Computed values

formula; case; functional; remark; maximum harmonic frequency ω_max [cm^-1]
[Hf(NO₂)(OH)₃(H₂O)₂] in aqueous solution; "distorted octahedral, singlet, ligand bound by 1 O; ligand, in any protonation state: nitrite"; B3LYP-D4/C-PCM with no outer waters; -; 3844
Sn(HO₂)₂(OH)₄²⁻ ion in water solution; "octahedral, singlet, ligand bound by 2 O, protonated at O ×2; ligand, in any protonation state: peroxide"; B3LYP-D4/C-PCM with no outer waters; -; 3799
[Ag(C₃H₄N₂)(OH)] in aqueous solution; "linear, singlet, ligand bound by 1 ring N, protonated at ring N; ligand, in any protonation state: pyrazole"; B3LYP-D4/C-PCM with no outer waters; -; 3799
aqueous [Ag(S2O3)(H2O)]⁻; "linear, singlet, ligand bound by 1 S; ligand, in any protonation state: thiosulfate"; B3LYP-D4/C-PCM with no outer waters; -; 3817
[PtCl₃(OH)(H₂O)₂] in aqueous solution; singlet with an octahedral ligand arrangement; B3LYP-D4/C-PCM with no outer waters; -; 3751
aqueous [Zn(C2H2O2S)(H2O)4]; "octahedral, singlet, ligand bound by 1 carboxyl O and 1 thiol S; ligand, in any protonation state: thioglycolate"; B3LYP-D4/C-PCM with no outer waters; -; 3829
[RhCl₆]3- (solvent: water); singlet with an octahedral ligand arrangement; B3LYP-D4/C-PCM with no outer waters; -; 267
[Co(C₄H₃O₆)(H₂O)₃]⁻ dissolved in water; "octahedral, quartet, ligand bound by 1 alcohol O, 1 alcohol OH and 1 carboxyl O, protonated at coordinated alcohol O; ligand, in any protonation state: L-tartrate"; B3LYP-D4/C-PCM with no outer waters; -; 3829
[Cu(C₂H₄NO₂)₂]⁻ dissolved in water; "distorted T-shaped, singlet, ligand bound by 2 amine N and 1 carboxyl O; ligand, in any protonation state: glycinate"; B3LYP-D4/C-PCM with no outer waters; -; 3539
[WO(O₂)(OH)₂(H₂O)₂] in aqueous solution; "distorted pentagonal bipyramidal, singlet, ligand bound by 2 O; ligand, in any protonation state: peroxide"; B3LYP-D4/C-PCM with no outer waters; -; 3823
[Au(SO₃)₂]3- (solvent: water); "linear, singlet, ligand bound by 2 S; ligand, in any protonation state: sulfite"; B3LYP-D4/C-PCM with no outer waters; -; 1017
solute C₆H₆O₂ in liquid H2O; "singlet, protonated at phenolic O ×2; ligand, in any protonation state: catecholate"; B3LYP-D4/C-PCM with no outer waters; -; 3773
[Co(HO₂)(H₂O₂)(O₂)(H₂O)₃] in aqueous solution; "octahedral, quintet, ligand bound by 2 O and 1 OH, protonated at O ×2 and coordinated O; ligand, in any protonation state: peroxide"; B3LYP-D4/C-PCM with no outer waters; a ligand is largely a radical, so the oxidation state is only formal; 3827
[Ge(H₃SiO₄)(OH)₄]⁻ dissolved in water; "trigonal bipyramidal, singlet, ligand bound by 1 O, protonated at O ×3; ligand, in any protonation state: silicate"; B3LYP-D4/C-PCM with no outer waters; -; 3818
[HfBr(OH)₃(H₂O)₂] in aqueous solution; distorted octahedral structure, 2S + 1 = 1; B3LYP-D4/C-PCM with no outer waters; -; 3850
aqueous [Fe(OH)2(H2O)3]; distorted trigonal bipyramidal, quintet; B3LYP-D4/C-PCM with no outer waters; -; 3838